DFT results

## NbW2MoS8 [Pm], sheet, 1 layer
rVV10 results
enthalpy of formation: -0.9 eV per atom

## Na2AuCoO4 [Amm2, no. 38], neutral cobalt vacancy, 32-atom cell
HSEsol results
remark: not the ground state
calculated HOMO-LUMO gap: 0.660 eV
net μ_spin per cell: 7 μB
largest local spin magnetic moment μ_spin: 2.250 μB

## cation-ordered orthorhombic ZnTiN2
r2SCAN+rVV10 results
enthalpy of formation: -1.1 eV per atom

## ordered Zr0.5Ti1.5Ru [P4/mmm, no. 123], tungsten incorporated on the titanium sublattice (13-fold site), 1 in 12
r2SCAN results
electronic density of states near the Fermi level (within about 0.4 eV): 0.694 states/eV per atom

## In2SnO5 [Cmcm, no. 63], (001) face, 5.2 Å film
HSE12 results
valence band maximum below the vacuum level: 6.7 eV

## ordered In0.25Ga0.75As0.125Sb0.875 [P1, no. 1], tin incorporated on the indium sublattice (site 2 of 2), 1 in 6
r2SCAN results
unit-cell edge length a: 4.381 angstrom
length of lattice vector b: 4.381 angstrom
c-axis length: 28.80 angstrom
⟨dNN⟩ (dopant site, 4-fold coordination): 2.810 angstrom
change in average atomic volume: 0.598 %

## CsSbF4 [C2], (100) surface, 7.5 Å film
LDA results
electron affinity: 2.8 eV

## Ga2Al2P3Sb [Amm2], neutral P vacancy (site 2 of 2), 32-atom cell, from the pure elements
r2SCAN+D4 results
remark: doubtful: it includes the strain energy of another functional's geometry
E_f: 4.3 eV

## YGaF6 [Fm-3m], neutral Y vacancy, 32-atom cell, from the pure elements
r2SCAN results
E_f: 22.2 eV

## CoO8Cl2 [R-3], sheet, 2 layers
rVV10 results
electron affinity: 6.6 eV

## IrSi [P21/c, no. 14], (010) face, 11.4 Å film
PBEsol results
surface energy: 2.3 J/m^2

## AuAlTe2 [I-42d, no. 122]
LDA results
Voigt–Reuss–Hill shear modulus: 18.38 GPa
Young's modulus (Voigt–Reuss–Hill average): 50.24 GPa
elastic modulus C11: 79.26 GPa
elastic modulus C12: 55.63 GPa
elastic modulus C13: 54.92 GPa
elastic modulus C33: 75.74 GPa

## WB, film, in (100) orientation,, about 10 Å thick, with Mo for the outermost W
PBEsol results
electronic density of states near the Fermi level (within about 0.2 eV): 0.509 states/eV per atom

## BaSb2B2O7 [R32, no. 155], zinc incorporated on the boron sublattice, 1 in 6
PBEsol results
substitution energy E_sub: 4.2 eV

## Ti3Rh [Cmcm, no. 63], (001) face, 17.5 Å film
rVV10 results
calculated band gap: 0.0 eV

## CaCu3 [R-3m], (11-20) surface, 8.2 Å film
r2SCAN results
remark: doubtful
electronic density of states near the Fermi level (within about 0.2 eV): 0.449 states/eV per atom

## ScInS2 [R-3m]
HSE06 results
enthalpy of formation: -1.4 eV per atom

## Sn3Ge2Si7 [Cm, no. 8], carbon incorporated on the germanium sublattice (next to 4 Si), 1 in 6
HISS results
remark: doubtful: the average over energy may be far from the value at the Fermi level itself, and can even change the other way
electronic density of states near the Fermi level (within about 0.4 eV): 0.042 states/eV per atom

## Mg2BiVO6 [Cmcm, no. 63], sulfur incorporated on the oxygen sublattice (4-fold site), 1 in 24
r2SCAN results
calculated maximum gap around the Fermi energy: 3.247 eV
calculated HOMO-LUMO gap: 3.247 eV

## V3Si5Ge [C2, no. 5]
RPA@r2SCAN results
alloy formation enthalpy from the P6422 parent compounds VSi2 and VGe2: 14.78 meV/atom

## LaZrPd2Sb2, film, in (11-20) orientation,, about 9 Å thick (on the ordered crystal's own axes), with Lu for the outermost La
r2SCAN results
work function: 4.2 eV

## CsRb2OsO4 [I-4m2, no. 119], ruthenium incorporated on the osmium sublattice, 1 in 4
r2SCAN results
net μ_spin per cell: 4 μB
largest local spin magnetic moment μ_spin: 1.019 μB

## ordered W0.5Mo0.5SSe [Pmc21, no. 26]
r2SCAN+D3(BJ) results
unit-cell edge length a: 3.234 angstrom
length of lattice vector b: 5.593 angstrom
c-axis length: 12.84 angstrom
density: 7.176 g/cm3
average nearest-neighbor distance: 2.441 angstrom
avg. interlayer spacing: 6.419 angstrom

## NaSrBi [P-62m, no. 189], (10-10) face, 14.4 Å film
TASK results
electron affinity: 1.0 eV